1. potarite (PdHg), (211) surface: r2SCAN work function 4.5 eV
2. (010)-oriented ScGe2 surface (Cmcm): r2SCAN work function 4.9 eV
3. (010)-oriented PrPdGa2 surface (Cmcm): r2SCAN work function 3.1 eV
4. (0001)-oriented Cs2Au surface (P63/mmc): r2SCAN+rVV10 work function 2.3 eV
5. MgPtTe (F-43m), (110) surface: r2SCAN+rVV10 work function 4.0 eV
6. IrCuGa2 (Cmme), (221) surface: r2SCAN work function 4.5 eV
7. (0001)-oriented Sc2TaS6 surface (R-3): r2SCAN+D4 work function 6.9 eV
8. Ta2NbS6 (C2/m), (20-1) surface: rev-vdW-DF2 work function 5.6 eV
9. (031)-oriented Lu3Pd surface (Pnma): r2SCAN+rVV10 work function 3.6 eV
10. (113)-oriented ScFeGa5 surface (P4/mmm): r2SCAN work function 4.2 eV
11. (0001)-oriented Fe2Co3NiCuTe surface (R-3m): r2SCAN work function 4.3 eV
12. (0001)-oriented Ta2B surface (P-3m1): r2SCAN work function 4.8 eV
13. (10-3)-oriented Ni4Ge3Si surface (P21/m), no spin: r2SCAN work function 4.7 eV
14. (112)-oriented MgTiPt2 surface (I4/mmm): r2SCAN work function 4.2 eV
15. (0001)-oriented InSnNb2S4 surface (R-3m): r2SCAN+rVV10 work function 6.1 eV
16. (001)-oriented TaSiS surface (P4/nmm): r2SCAN work function 4.6 eV
17. (101)-oriented Sc2Ta3C5 surface (C2/m): r2SCAN work function 3.7 eV
18. (010)-oriented Sm2Pt3Ge5 surface (Ibam): r2SCAN work function 4.3 eV
19. (22-1)-oriented HfMo7 surface (C2/m): r2SCAN work function 4.5 eV
20. (001)-oriented BaSb3 surface (C2/m): r2SCAN+rVV10 work function 2.8 eV
21. (30-31)-oriented YRh5 surface (P6/mmm): r2SCAN work function 4.3 eV
22. NaLi2Ti2Ga3 (P4/nmm), (001) surface: r2SCAN+rVV10 work function 2.5 eV
23. (011)-oriented AcAl2 surface (Imma): r2SCAN work function 2.5 eV
24. (012)-oriented HgIn2Te2 surface (P21/m): r2SCAN+rVV10 work function 4.5 eV
25. (001)-oriented NbNi5Zn2Sb2 surface (I4/mmm): r2SCAN work function 3.9 eV
26. (210)-oriented ZrCoSi surface (Pnma): r2SCAN work function 4.2 eV
27. Pt4Cu3 (R-3m), (0001) surface: r2SCAN work function 5.7 eV
28. (110)-oriented CuAgAl surface (P4/nmm): r2SCAN work function 4.4 eV
29. (001)-oriented Hf3CoSi3 surface (C2/m): r2SCAN work function 4.0 eV
30. (100)-oriented In3GaBi4 surface (P-43m): RPBE work function 4.0 eV
31. (10-12)-oriented ZrTi2N3 surface (P-3m1): r2SCAN work function 2.5 eV
32. (211)-oriented NiCuZn2 surface (Fm-3m), no spin: r2SCAN work function 4.4 eV